DFT results

compound & system & functional & remark & infrared intensity I_⊥ (per cell, field perpendicular to the surface plane) [km/mol] \\
\hline
amorphous SiO2 with 4.1 OH per nm² & band of the Si-O stretch of O bonded to Hf and Si (one mode per cell) at the reacting site after the step O-H* + O-Hf(OMe)3* → (O)2Hf(OMe)2* + MeOH (earlier: Hf(OMe)4 monomer binds at O-H and loses OMe as MeOH), 1.5 nm² cell & rev-vdW-DF2 & not checked against measurements; one small patch, and a learned potential made the glass; the product may have lower forms & 53 \\